With HSE, we obtain for a Zn_Cd center in orthorhombic Cd2GeAs4 [Pnma] (1 in 8) a calculated largest gap near E_F of 0.732 eV and a calculated energy of the lowest unoccupied state relative to the highest occupied state of 0.732 eV.
With optPBE-vdW, we obtain for hexagonal dichromium nitride a DOS near E_F (about ±0.2 eV) of 1.041 states/eV per atom.
With vdW-DF-cx, we obtain for a V_N^{0} center in hexagonal SrCaNI [P-6m2] (32-atom cell) (remark: doubtful: a missing or small moment may come from starting with too little spin, or none) a total spin magnetic moment of the cell of 0.000 μB and a maximum site-projected spin moment of 0.000 μB.
With PET-OMat-S (machine-learned potential), we obtain for a Cu_Ge center (site 2 of 3) in monoclinic ordered Sn0.25Ge0.75Te [Pm] (1 in 12) (remark: doubtful: it includes the strain energy of another functional's geometry) a substitution energy E_sub of 0.3 eV.
With BEEF-vdW, we obtain for a Zr_W center in cubic NbWMo2 [F-43m] (1 in 8) (remark: doubtful: it includes the strain energy of another functional's geometry) a substitution energy E_sub of 0.3 eV.
Calculations on the (110) facet of tetragonal YZrZn2 [P4/mmm] (4.8 Å film) with r2SCAN+SOC yield a work function φ of 3.7 eV.
Calculations on the (110) facet of monoclinic MoIr5 [C2/m] (10.4 Å film) with MS-PBEl yield a DOS near E_F (about ±0.2 eV) of 1.028 states/eV per atom.
With LDA, we obtain for enargite-type Cu3SbS4 a DOS near E_F (about ±0.4 eV) of 0.253 states/eV per atom.
With LDA, we obtain for the (100) facet of monoclinic ordered In0.5Ga0.5AlO3 [C2/c] (8.0 Å film) (remark: doubtful: it includes the strain energy of another functional's geometry) a surface energy per unit area of 0.6 J m⁻².
With r²SCAN, we obtain for a V_In^{0} center (site 2 of 4) in monoclinic ZnIn5Te8 [C2] (28-atom cell) a DOS near E_F (about ±0.4 eV) of 0.285 states/eV per atom.
With r2SCAN+SOC, we obtain for YScGe4 [P2/c] a DOS near E_F (about ±0.4 eV) of 0.372 states/eV per atom.
Calculations on tetragonal Cr3Al4 [I4/mmm] with MVS yield a net spin moment of 0.3 μB per atom.
Calculations on trigonal Zr5Te6 [P-3m1] with r2SCAN+SOC yield a heat of formation of -1.0 eV atom⁻¹.
With r²SCAN, we obtain for the (100) surface of Na4OI2 [I4/mmm] (4.6 Å film) a surface energy per unit area of 0.3 J m⁻².
Calculations on a slab cut parallel to the (10-10) plane of Au5Al (about 13 Å thick ({11-20} on the underlying hexagonal axes)) with BLYP yield a calculated band gap of 0.0 eV.
Calculations on the (11-20) surface of wurtzite MgS [P63mc] (6.0 Å film) with HSE yield a surface energy per unit area of 0.6 J m⁻².
Calculations on a V_S^{0} center (next to 3 Hf) in trigonal HfSnS2Te2 [P3m1] (24-atom cell) with HSE06+D3(BJ) yield a DOS near E_F (about ±0.4 eV) of 0.259 states/eV per atom.
With HSE12, we obtain for the (010) facet of orthorhombic BaHOCl [Pnma] (9.5 Å film) an E_vac − E_VBM of 6.9 eV.
Calculations on monoclinic SrMg2Bi2 [C2/m] with HISS yield a calculated band gap of 0.7 eV.
Calculations on a Ga_Cu^{0} center in tetragonal ordered TiCoCuGa0.5Al0.5 [P-4m2] (32-atom cell) with HSE yield a DOS near E_F (about ±0.4 eV) of 0.551 states/eV per atom.
Calculations on a slab cut parallel to the (0001) plane of MoPt3Pd3 (about 9 Å thick (on the ordered crystal's own axes), with Au for the outermost Pd) with r²SCAN yield a DOS near E_F (about ±0.2 eV) of 0.794 states/eV per atom.
Calculations on a V_Te^{0} center in monoclinic Rb2TeSe2 [Cc] (30-atom cell) with DD-PBE0 (remark: doubtful: a hybrid seldom loses a moment, so this one has probably kept a false state from its start) yield a calculated largest gap near E_F of 0.926 eV, a total spin magnetic moment of the cell of 0.000 μB and a maximum site-projected spin moment of 0.206 μB.
With HSE, we obtain for Fe substituting for Al (next to 6 Al, 3 Co, 4 Rh and 1 Ru) in RuRh2Co2Al5 [Cm] (1 in 15) (remark: doubtful: the cells may be in different spin or electronic states, so their differences needn't come from the stated change) a substitution energy E_sub of 0.4 eV.
With PBEsol+DMFT, we obtain for a S_Te center (site 4 of 4) in trigonal Mo3VSe4Te4 [P3m1] (25% S) a maximum dynamically screened moment of a d shell in the paramagnetic state of 0.676 μB and a largest instantaneous d-shell magnetic moment of 1.936 μB.
With r2SCAN+SOC, we obtain for a Na_Zr center (site 1 of 2) in monoclinic Hf2Zr2NbN5 [C2] (1 in 6) (remark: doubtful: it includes the strain energy of another functional's geometry) a substitution energy E_sub of 1.4 eV.
Calculations on an ultrathin sheet of monoclinic ZnPSeS2 [C2/m] (1 layer) with rVV10 yield an E_vac − E_VBM of 6.0 eV.
With LDA, we obtain for the (110) facet of orthorhombic In3P2Sb [Cmc2_1] (8.4 Å film) a calculated band gap of 1.2 eV.
Calculations on zircon-type yttrium arsenate [I4_1/amd] with GGA-PBEsol yield a low-frequency dielectric constant of 10.
With HSE, we obtain for the (10-10) facet of hexagonal Ca3PdAl3Ge2 [P-62m] (12.0 Å film) a work function φ of 3.0 eV.
Calculations on hexagonal NdAgSn [P6_3mc] with HSE yield a DOS near E_F (about ±0.2 eV) of 1.512 states/eV per atom, a degree of spin polarisation around E_F of 73.61 % and a maximum site-projected spin moment of 3.439 μB.
Calculations on the (100) facet of tetragonal NbCu2 [I4/mmm] (8.1 Å film) with HSE yield a DOS near E_F (about ±0.2 eV) of 0.613 states/eV per atom.
With GGA-PBEsol, we obtain for a neutral S vacancy in K2MoO3S [C2/m] (28-atom cell, from the pure elements) a formation energy E_f of 3.1 eV.